Calculations on the ZrC (100)/1L-GeS contact with r2SCAN+rVV10 (remark: the sheet didn't stay whole) yield an energy per unit area to separate the interface into unrelaxed slabs of 0.921 J m-2, an interfacial separation d<sub>int</sub> of 2.79 Å, a WF of the contact of 3.99 eV and a ΔE<sub>vac</sub> on adding the sheet of 0.512 eV.
Calculations on a film of ZrH<sub>2</sub> (112) [I4/mmm] on SiGe (110) [F-43m] with r2SCAN+rVV10 yield a shortest interatomic distance across the interface of 2.39 Å and an interface dipole of -2.11 eV.
With r2SCAN+rVV10, we obtain for a film of Au (110) [Fm-3m] on HfO<sub>2</sub> (110) [Fm-3m] a shortest interatomic distance across the interface of 2.31 Å and an interface dipole of 1.06 eV.
Calculations on P-4m2 HgCdTe2(001) [zincblende (100)] on I4/mmm CaO2(001) with r2SCAN+rVV10 yield a separation work of 0.335 J m-2, a shortest interatomic distance across the interface of 2.69 Å and an interface dipole of 0.406 eV.
Calculations on a film of Mo (110) [Im-3m] on HfO<sub>2</sub> (110) [Pca2<sub>1</sub>], lattice match 3 with r2SCAN+rVV10 yield a shortest interatomic distance across the interface of 2.06 Å and an interface dipole of 1.70 eV.
With r2SCAN+rVV10, we obtain for Pm-3m ZrRh3(110) on Pnma SrZrO3(010) a shortest interatomic distance across the interface of 2.08 Å and an interface dipole of 1.07 eV.
With r2SCAN with HSE06 band edges, we obtain for BeTe (001) contacted by Er<sub>3</sub>Si<sub>5</sub> (remark: this method failed a lab check: a barrier's change between two contacts on one III–V crystal; this method failed a lab check: a barrier's change between two nitrides or other such compounds on Si or Ge; 4f levels left out) a φ<sub>Bn</sub> of 2.00 eV and a φ<sub>Bp</sub> of 0.409 eV.
With r2SCAN+rVV10, we obtain for a film of TbHg (110) [Pm-3m] on LiNbO<sub>2</sub> (0001) [P6<sub>3</sub>/mmc], lattice match 2 (remark: this method failed a lab check: work of separation) a separation work of 1.26 J m-2.
Calculations on a film of CaWO<sub>4</sub> (001) [I4<sub>1</sub>/a] on BN (100) [F-43m] with r2SCAN+rVV10 yield a separation work of 2.78 J m-2, a shortest interatomic distance across the interface of 1.56 Å and an interface dipole of -2.97 eV.
Calculations on Cmcm InI(001) on P63/mmc MoTe2(0001), fit 2 with r2SCAN+rVV10 with HSE06 band edges yield a valence band lineup (InI measured from MoTe<sub>2</sub>) of 0.338 eV and a conduction band lineup (InI measured from MoTe<sub>2</sub>) of 0.546 eV.
Calculations on an Ir (111) coating on valentinite-structured Sb<sub>2</sub>O<sub>3</sub> (100) with r2SCAN+rVV10 (remark: this method failed a lab check: a work of adhesion's change between two substrates) yield an ideal work of separation (W<sub>sep</sub>) of 0.860 J m-2, an adhesion work (no more than twice the surface energy of the metal) of 0.861 J m-2 and a contact angle θ of 135 °.
With r2SCAN+rVV10 with HSE06 band edges, we obtain for HgCdTe<sub>2</sub> (001) [P-4m2] [zincblende (100)] covered by Hf (0001) [P6<sub>3</sub>/mmc] (remark: this method failed a lab check: a barrier's change between two metals on one substrate) a φ<sub>Bn</sub> of -0.381 eV and a φ<sub>Bp</sub> of 0.813 eV.
With dielectric-dependent PBE0, we obtain for the GaN/a-SiO<sub>2</sub> interface (remark: a learned potential made the glass) a calculated forbidden gap width of the dielectric of 9.83 eV.
With HSE06 + spin-orbit coupling, we obtain for the interface of In<sub>0.5</sub>Al<sub>0.5</sub>As<sub>0.4375</sub>Sb<sub>0.5625</sub> with AlSb (substrate: AlSb(001)) a conduction band lineup (AlSb measured from In<sub>0.5</sub>Al<sub>0.5</sub>As<sub>0.4375</sub>Sb<sub>0.5625</sub>) of 0.578 eV, a valence band lineup (In<sub>0.5</sub>Al<sub>0.5</sub>As<sub>0.4375</sub>Sb<sub>0.5625</sub> measured from AlSb) of 0.0116 eV, a calculated band gap E<sub>g</sub> of In<sub>0.5</sub>Al<sub>0.5</sub>As<sub>0.4375</sub>Sb<sub>0.5625</sub> of 0.954 eV and a calculated band gap E<sub>g</sub> of AlSb of 1.54 eV.
Calculations on a film of NaN<sub>3</sub> (01-12) [R-3m] on GaAs (100) [F-43m] with r2SCAN+rVV10 yield a separation work of 0.380 J m-2, a shortest interatomic distance across the interface of 2.23 Å and an interface dipole of -1.41 eV.
With r2SCAN+rVV10 with HSE06 band edges, we obtain for P42/n Hf3Ge(110) on F-43m SiGe(110) (remark: this method failed a lab check: a barrier's change between two metals on one substrate) a φ<sub>Bn</sub> of 0.714 eV and a φ<sub>Bp</sub> of 0.294 eV.